First-principles data

Formula, Space group, Case, Theory, Ionization potential [eV]
Rb₃OI (11-20) surface, No. 194, 15.4 Å thin film, HSEsol+SOC, 2.59
In₂GaSb₃ (010) surface, No. 44, 13.5 Å thin film, DFT (r2SCAN), 4.63